Calculated properties

compound & functional & remark & result \\
\hline
amorphous In-Al-O (In:Al = 2:1) & DFT-HSE06 & a learned potential made the glass; not checked against measurements & In character of the lowest unoccupied state 40 %; Al character of the lowest unoccupied state 6 %; O character of the lowest unoccupied state 54 % \\
amorphous InGaZnO with metal composition In:Ga:Zn = 4:2:3 in atomic ratio & DFT-HSE06 & a learned potential made the glass & In character of the lowest unoccupied state 28 %; Ga character of the lowest unoccupied state 8 %; Zn character of the lowest unoccupied state 14 %; O character of the lowest unoccupied state 51 % \\
amorphous In-Ga oxide (In:Ga = 2:1) & DFT-HSE06 & a learned potential made the glass & In character of the lowest unoccupied state 36 %; Ga character of the lowest unoccupied state 11 %; O character of the lowest unoccupied state 53 % \\
amorphous In-Ga-O (In:Ga = 1:1) & DFT-HSE06 & a learned potential made the glass & In character of the lowest unoccupied state 30 %; Ga character of the lowest unoccupied state 17 %; O character of the lowest unoccupied state 53 % \\